Calculated properties

cubic Y2O3, Ge substitutional on Y complexed with a Ge substitutional on Y (Ge_Y–Ge_Y), charge state 0, Y site with 6 O neighbours at 2.25–2.33 Å and Y site with 6 O neighbours at 2.28 Å / r2SCAN meta-GGA / q_Bader(O) for one atom 3.5 Å from the defect center -1.43 e / q_Bader(O) for one atom 3.6 Å from the defect center -1.41 e / q_Bader(O) for one atom 3.8 Å from the defect center -1.42 e / q_Bader(O) for one atom 4.4 Å from the defect center -1.42 e / q_Bader(Y) for one atom 4.7 Å from the defect center 2.20 e / q_Bader(Y) for one atom 4.9 Å from the defect center 2.20 e
hydroxylated monoclinic HfO2(-111), with 2.3 terminal OH and 2.3 bridging OH per nm², O atom (in C8H19HfO3; bonded to C and Hf, and to Hf of the surface) of the adsorbed product of the step O-Hf(OtBu)3* + H2O → O-Hf(OH)(OtBu)2* + tBuOH (earlier: Hf(OtBu)4 binds at O-H and loses OtBu as tBuOH), coverage 0.76 per nm² / r²SCAN on r²SCAN+rVV10 geometries (remark: the product may have lower forms) / ground-state Bader charge of O -1.23 e / final-state partial charge on O from Bader analysis, including the charge of the core hole -0.73 e / Bader electron gain ΔN of the adsorbate in response to core ionization (overestimates the transferred charge) 0.21
hexagonal La2O3, Hf substitutional on La complexed with a Zr substitutional on La (Hf_La–Zr_La), charge +2, on the O site with 4 La at 2.37 to 2.45 Å, atom: O with 1 Hf at 2.16 Å, 1 Zr at 2.16 Å and 2 La at 2.53 Å, 2.2 Å from the defect / r2SCAN meta-GGA / ground-state Bader charge of O -1.38 e / change in O Bader charge relative to the perfect crystal -0.02 e
monoclinic ZrO2(-111) hydroxylated to 4.5 bridged OH groups/nm², surface O atom (bonded to H and Zr, and to Si of the adsorbate; donating an H bond to Cl; 0.9 Å above the adsorbate-free surface's top heavy atom) beside intact adsorbed Si2Cl6, at a coverage of 0.75/nm² / r²SCAN on r²SCAN+rVV10 geometries (remark: partly dissociated, with a bond stretched by over 18%; a bond of the surface opens) / ground-state Bader charge of O -1.44 e / final-state partial charge on O from Bader analysis, including the charge of the core hole -0.91 e